Computed values

gaseous TeCl(OtBu) (name: (tert-butoxo)chlorotellurium) was studied in ωB97X-D3(BJ), where its stockholder (Hirshfeld) charge on Te equals 0.29 e, its stockholder (Hirshfeld) charge on Cl equals -0.16 e and its OtBu Hirshfeld charge equals -0.12 e.
An Ag substitutional on Cd in sphalerite-type cadmium(II) telluride (charge -1, atom: Cd with 4 Te at 2.80 to 2.85 Å, 4.6 Å from the defect) was studied in r2SCAN ΔSCF (remark: such values missed their lab check, which had only other elements), where its Cd 3d binding energy shift with respect to the pristine bulk equals -0.31 eV, its Cd 3d initial-state CLS vs. defect-free bulk equals -0.31 eV and its ΔE_B(Cd 3d) due to final-state effects (vs. the pristine host) equals 0.00 eV.
Within DD-RSH-CAM, a Pd interstitial in tritantalum pentanitride in Cmcm, No. 63 is found to have a Pd–N nearest-neighbour bond length for charge +2 of 2.09 Å, a Pd–N nearest-neighbour bond length for charge +1 of 2.14 Å and a Pd–N nearest-neighbour bond length for charge 0 of 2.13 Å.
An O atom (bonded to 3 Ga; 3.05 Å from the defect) at interstitial H (charge -1; as a hydroxyl; nearest metals Ga at 2.4 Å, Ga at 2.4 Å, Ga at 2.5 Å, In at 2.6 Å and Ga at 3.1 Å) in amorphous In-Ga mixed oxide with a molar In-to-Ga ratio of 1:2 was studied in DFT-r2SCAN (remark: such values missed their lab check; a learned potential made the glass; metals trap two of the electrons, and in HSE06 such forms are almost never as stable as charge +1; includes a lasting rearrangement of the glass), where its oxygen-17 quadrupolar coupling C_Q equals 5.98 MHz and its electric-field-gradient (EFG) asymmetry η equals 0.24.
Within r2SCAN on HSE06 geometries, a vacancy on the Si sublattice in zircon-type hafnium orthosilicate (charge +2, spin 2, about Cs symmetry, nucleus: O with 1 Si at 1.65 Å and 2 Hf at 2.15 to 2.25 Å, 2.59 Å from the atom with the most spin) (remark: a lower, rearranged state exists; the state is in doubt) is found to have a C_Q(¹⁷O) of -2.27 MHz and a Voronoi spin population of the atom of 0.239 electrons.
Within DD-r2SCAN, a Ta substitutional on Hf complexed with a Ba substitutional on Hf in monoclinic hafnium dioxide (N↑ − N↓ equivalent to 0 μB at q = +1 and 1 μB at q = 0) (remark: one charge is never the lowest (negative U); the host also self-traps holes; such values missed their lab check) is found to have a vertical optical ionization energy, hole to the valence band, initial charge state +1 of 5.93 eV.
A Ga atom (bonded to 4 O; 3.86 Å from the defect) (the higher in coupling of 2 such) at an O vacancy with one H 3.0 Å away (charge -1; as H on metal; the missing O was bonded to 1 In and 2 Zn; the metals nearest to the vacant site are In at 1.5 Å, Zn at 1.7 Å, Zn at 2.6 Å, Ga at 3.1 Å and Zn at 3.1 Å) in amorphous InGaZnO_x (In/Ga/Zn molar ratio 1/1/4) was studied in HSE06 on r2SCAN geometries (remark: such values missed their lab check; a learned potential made the glass; metals trap two of the electrons, and in HSE06 such forms are almost never as stable as charge +1), where its nuclear quadrupole coupling constant C_Q of ⁷¹Ga equals -15.6 MHz.
the reaction chd* → cyclo[CH2CHCHCHCHCH]* + H* on Mo(110) precovered with 2.7 CH2CHCH2 per nm² (1.12 nm² cell, chd: 1,3-cyclohexadiene) was studied in rev-vdW-DF2 (remark: this method missed its lab check on clean surfaces' barriers; the layer rearranges into a higher form than its reference, and a lower one may exist), where its barrier height from the adsorbed reactant to the transition state equals 0.16 eV and its change in transition-state energy from the clean surface, with both energies relative to the gas equals 0.81 eV.
Vacancy-mediated Pd diffusion in molybdenum monophosphide in P-6m2, No. 187 (substituting for Mo, as a complex with a vacant Mo site) was studied in DFT-r2SCAN (remark: not checked against measurements; a structure wasn't relaxed in its final electronic state; an upper bound; activation energies built on it missed their lab check), where its migration energy in the (001) plane equals 3.88 eV, its E_m (3D), upper bound equals 5.28 eV and its highest transition-state energy among the impurity hops, referenced to the ground-state impurity–vacancy complex equals 0.84 eV.
an O vacancy near the interface of amorphous HfO2 on monolayer WS2 (3.2 Å into the amorphous HfO2 from interface 1, total charge 0, reaction: among the atoms of the O vacancy + H2, a step that breaks Hf-H and forms Hf-H) was studied in RPBE (remark: one path at one site in one model; a more direct path may be much lower; the start was held apart, and is no minimum; a doubtful saddle; no saddle lies above both ends; not checked against measurements), where its forward barrier height equals 0.00 eV.
the gas-phase ligand exchange WHCl4 + BH3 → WH2Cl3 + BH2Cl was studied in PBE0-D3(BJ)//ωB97X-D3(BJ) (remark: not checked against measurements; a structure keeps a stray imaginary mode; strong spin-orbit coupling is left out), where its heat of reaction ΔH at 298 K equals -24.4 kJ mol⁻¹.
AlCl3 adsorbed on Al-terminated Al3Ta(110) precovered with 8.6 F per nm² (1.4 nm² cell) was studied in rev-vdW-DF2 (remark: the surface itself rearranges), where its closest Cl(ads)–Al(surf) contact equals 2.52 Å and its length of the longest Al-Cl bond within the adsorbed species equals 2.23 Å.
Within DFT-HSE06, a Re substitutional on Ce in fluorite cerium(IV) oxide is found to have a no-phonon line energy for hole trapping by the defect in charge state +2 of 2.47 eV, a reorganization energy for hole capture by the q = +2 defect of 0.86 eV, a mean energy of the phonons coupled to hole capture by a centre of charge +2 of 78 meV, a classical barrier height E_b for nonradiative h⁺ capture at q = +2 of 0.74 eV, a vertical emission energy for radiative hole capture by the +2 state of 1.60 eV and a luminescence band width at 300 K for capture of a hole by the defect with charge +2 of 0.64 eV.
A Ti substitutional on Si complexed with a Cl substitutional on C in 4H-carborundum (4H polytype, charge -1, spin 1, on the quasi-cubic site of C and the quasi-cubic site of Si, about Cs symmetry, nucleus: Si with 4 C at 1.81 to 1.91 Å, 3.17 Å from the atom with the most spin, mean of 4 alike) was studied in DFT-HSE06 (remark: the isotropic part lacks core polarization), where its ²⁹Si isotropic hyperfine coupling constant equals -8.72 MHz and its anisotropic ²⁹Si hyperfine constant b (A∥ = a + 2b) equals -0.57 MHz.
An In atom (bonded to 5 O; 3.58 Å from the defect) at interstitial H (charge -1; as a hydroxyl; nearest metals Zn at 2.5 Å, Zn at 2.6 Å, Ga at 2.6 Å, Zn at 2.7 Å and Zn at 3.0 Å) in amorphous InGaZnO_x (In/Ga/Zn molar ratio 5/1/6) was studied in DFT-r2SCAN (remark: such values missed their lab check, which had only other elements; a learned potential made the glass; it may ionize in a larger cell; metals trap two of the electrons, and in HSE06 such forms are almost never as stable as charge +1; includes a lasting rearrangement of the glass), where its indium-115 quadrupolar coupling C_Q equals 173 MHz and its electric-field-gradient (EFG) asymmetry η equals 0.63.
Within RPBE//rev-vdW-DF2, Al(CH₃)* + H* → Al* + CH₄* on Al/Ru-terminated RuAl(110) is found to have an activation barrier from reactants adsorbed at infinite separation of 1.94 eV.